Task: estimate the r2SCAN meta-GGA result for a (1 0 0) slab of ordered Hf0.5Zr2.5C2 (C2/m) (d_slab = 6.9 Å).
Answer: mean distance to the nearest neighbour 2.254 Å, distance between the film's outermost nuclei 4.646 Å and shortest distance between two atoms 2.214 Å

Q: What does DFT (PBEsol) give for a (110) slab of YbIr (film thickness ~12 Å) (remark: doubtful)?
A: The mean distance to the nearest neighbour is 2.787 Å and the height between the outermost atoms is 9.371 Å.

Task: estimate the r2SCAN meta-GGA result for a (10-11) slab of Y4SeS2 (R-3m) (d_slab = 10.0 Å).
Answer: mean distance to the nearest neighbour 2.695 Å, distance between the film's outermost nuclei 9.503 Å and shortest distance between two atoms 2.611 Å

Task: estimate the r2SCAN meta-GGA result for a (1 1 1) slab of cubic TiAl3 (d_slab = 4.6 Å).
Answer: mean distance to the nearest neighbour 2.723 Å, distance between the film's outermost nuclei 2.613 Å and shortest distance between two atoms 2.710 Å

Q: What does r2SCAN meta-GGA give for the (10-11) surface of YSi2 (P6/mmm) (13.1 Å film)?
A: The mean distance to the nearest neighbour is 2.559 Å, the distance between the film's outermost nuclei is 11.57 Å and the shortest distance between two atoms is 2.340 Å.

Task: estimate the r2SCAN meta-GGA result for the (100) surface of Be2SnSiP4 (I-4) (7.8 Å film).
Answer: mean distance to the nearest neighbour 2.202 Å, distance between the film's outermost nuclei 7.184 Å and shortest distance between two atoms 2.082 Å

Q: What does r2SCAN meta-GGA give for the (010) surface of Ba3Au3Ag2 (Cmcm) (11.6 Å film)?
A: The mean distance to the nearest neighbour is 2.998 Å, the distance between the film's outermost nuclei is 9.274 Å and the shortest distance between two atoms is 2.770 Å.

Q: What does r2SCAN meta-GGA give for a (11-20) slab of Ga4AlN2P3 (R3m) (d_slab = 3.6 Å)?
A: The mean distance to the nearest neighbour is 2.012 Å, the distance between the film's outermost nuclei is 2.631 Å and the shortest distance between two atoms is 1.805 Å.

Task: estimate the r2SCAN meta-GGA result for the (001) surface of WGe2 (Pnma) (17.1 Å film).
Answer: mean distance to the nearest neighbour 2.586 Å, distance between the film's outermost nuclei 15.41 Å and shortest distance between two atoms 2.524 Å

Q: What does HSE06 hybrid DFT give for the (10-10) surface of MgZn2O3 (P-3m1) (10.4 Å film)?
A: The mean distance to the nearest neighbour is 1.966 Å, the distance between the film's outermost nuclei is 9.323 Å and the shortest distance between two atoms is 1.868 Å.

Task: estimate the r2SCAN meta-GGA result for a (1 0 0) slab of ZrTaC2 (P4/nmm) (d_slab = 9.6 Å).
Answer: mean distance to the nearest neighbour 2.183 Å, distance between the film's outermost nuclei 8.162 Å and shortest distance between two atoms 2.069 Å

Q: What does r²SCAN+rVV10 give for a 2D slab of TlF (Pbcm) (number of layers: 1)?
A: The mean distance to the nearest neighbour is 2.422 Å, the height between the outermost atoms is 3.215 Å, the lattice constant a is 5.141 Å and the lattice constant b is 5.141 Å.

Task: estimate the r2SCAN meta-GGA result for the (010) surface of TiTaAl4 (Cmcm) (6.1 Å film).
Answer: mean distance to the nearest neighbour 2.727 Å, distance between the film's outermost nuclei 4.293 Å and shortest distance between two atoms 2.688 Å

Task: estimate the DFT (PBEsol) result for a (0 1 0) slab of Sr2GdO4 (Pbam) (d_slab = 5.0 Å).
Answer: mean distance to the nearest neighbour 2.258 Å, distance between the film's outermost nuclei 3.709 Å and shortest distance between two atoms 2.175 Å

Task: estimate the HSE06 hybrid DFT result for the (001) surface of BaSiSe3 (C2/m) (5.3 Å film).
Answer: mean distance to the nearest neighbour 2.446 Å, distance between the film's outermost nuclei 2.785 Å and shortest distance between two atoms 2.222 Å

Q: What does r2SCAN meta-GGA give for a (0 1 0) slab of alpha-HfSb2 (d_slab = 3.7 Å)?
A: The mean distance to the nearest neighbour is 2.858 Å, the distance between the film's outermost nuclei is 2.941 Å and the shortest distance between two atoms is 2.766 Å.

Task: estimate the r2SCAN meta-GGA result for a (1 1 0) slab of Bi3Te2Se2 (C2/m) (d_slab = 4.2 Å).
Answer: mean distance to the nearest neighbour 2.789 Å, distance between the film's outermost nuclei 2.696 Å and shortest distance between two atoms 2.714 Å

Task: estimate the r2SCAN meta-GGA result for a (10-10) slab of Mg3Y3IrZn2 (P-62m) (d_slab = 6.2 Å).
Answer: mean distance to the nearest neighbour 2.769 Å, distance between the film's outermost nuclei 4.729 Å and shortest distance between two atoms 2.701 Å

Q: What does DFT (PBEsol) give for a (110) film of IrNiCuAl (about 8 Å thick, with Ga for the outermost Al)?
A: The mean distance to the nearest neighbour is 2.490 Å, the height between the outermost atoms is 6.539 Å and the distance from a replaced site to the nearest atom of the rest of the film is 2.534 Å.

Q: What does r2SCAN meta-GGA give for a (1 0 0) slab of AgCu7 (I4/mmm) (d_slab = 7.3 Å)?
A: The mean distance to the nearest neighbour is 2.492 Å, the distance between the film's outermost nuclei is 5.946 Å and the shortest distance between two atoms is 2.452 Å.

Task: estimate the r2SCAN meta-GGA result for the (001) surface of CaLaSi2 (Cmcm) (9.8 Å film).
Answer: mean distance to the nearest neighbour 2.731 Å, distance between the film's outermost nuclei 8.764 Å and shortest distance between two atoms 2.370 Å

Task: estimate the r²SCAN+D3(BJ) result for a 2D slab of ZrTaSn2Se8 (P2/m) (2-layer slab).
Answer: mean distance to the nearest neighbour 2.638 Å, height between the outermost atoms 9.658 Å and mean spacing of the layers 6.200 Å

Task: estimate the DFT (PBEsol) result for a (100) slab of RbCaSb (t ≈ 11 Å, outermost Ca atoms replaced with Mg).
Answer: mean distance to the nearest neighbour 3.174 Å, height between the outermost atoms 8.022 Å and distance from a replaced site to the nearest atom of the rest of the film 2.932 Å

Task: estimate the r2SCAN meta-GGA result for a (1 0 0) slab of TaGa2Al (I4/mmm) (d_slab = 7.6 Å).
Answer: mean distance to the nearest neighbour 2.685 Å, distance between the film's outermost nuclei 5.956 Å and shortest distance between two atoms 2.653 Å

Q: What does r2SCAN meta-GGA give for the (100) surface of MgPd5Zn2 (I4/mmm) (8.2 Å film)?
A: The mean distance to the nearest neighbour is 2.591 Å, the distance between the film's outermost nuclei is 6.402 Å and the shortest distance between two atoms is 2.525 Å.

Task: estimate the r2SCAN meta-GGA result for the (311) surface of W (Pm-3n) (5.1 Å film).
Answer: mean distance to the nearest neighbour 2.566 Å, distance between the film's outermost nuclei 4.691 Å and shortest distance between two atoms 2.450 Å

Q: What does r2SCAN meta-GGA give for a (1 0 0) slab of W6Ag (C2/m) (d_slab = 9.4 Å)?
A: The mean distance to the nearest neighbour is 2.571 Å, the distance between the film's outermost nuclei is 8.216 Å and the shortest distance between two atoms is 2.449 Å.

Task: estimate the r2SCAN meta-GGA result for the (010) surface of TiIrGe (Pnma) (5.9 Å film).
Answer: mean distance to the nearest neighbour 2.495 Å, distance between the film's outermost nuclei 4.718 Å and shortest distance between two atoms 2.476 Å

Q: What does r²SCAN+D3(BJ) give for a 2D slab of TaWS3Se (Pm) (number of layers: 1)?
A: The mean distance to the nearest neighbour is 2.440 Å, the height between the outermost atoms is 3.251 Å, the lattice constant a is 3.291 Å and the lattice constant b is 5.708 Å.

Q: What does r2SCAN meta-GGA give for the (110) surface of Ti8Nb (I4/mmm) (12.3 Å film)?
A: The mean distance to the nearest neighbour is 2.813 Å, the distance between the film's outermost nuclei is 10.09 Å and the shortest distance between two atoms is 2.766 Å.

Task: estimate the r2SCAN meta-GGA result for a (1 1 0) slab of Nb5Ru3 (P4/mmm) (d_slab = 11.2 Å).
Answer: mean distance to the nearest neighbour 2.655 Å, distance between the film's outermost nuclei 9.207 Å and shortest distance between two atoms 2.519 Å

Task: estimate the r2SCAN meta-GGA result for a (1 0 0) slab of TaRh2Al (I4/mmm) (d_slab = 8.1 Å).
Answer: mean distance to the nearest neighbour 2.646 Å, distance between the film's outermost nuclei 6.330 Å and shortest distance between two atoms 2.595 Å